Simulation summary

Calculations on a Sc_Mg⁰ center (site 1 of 3) in CaMg5Sc4 (space group P4/mmm) (40 atoms/cell) with BEEF-vdW yield a mean density of states in a window of roughly ±0.4 eV centred on EF of 1.167 states/eV per atom.
Calculations on BrHK2O (space group P21/m) with HISS+SOC yield a calculated Eg of 5.7 eV.
Calculations on a C_i⁰ center in Al8Fe4Lu (space group I4/mmm) (26 atoms/cell) with PBEsol+DMFT yield a largest local d moment surviving at long times in the paramagnet of 0.956 μB and a largest instantaneous d-electron local moment of 1.885 μB.
With PBEsol, we obtain for a (110)-oriented CoIrSc2 surface (space group Fm-3m) (11.1 Å slab) an E_surf of 2.0 J m-2.